According to DFT (r2SCAN), Ca4Au2O in P2_1/m, no. 11 has a mean radius of the first coordination shell around the calcium site of 2.194 Å.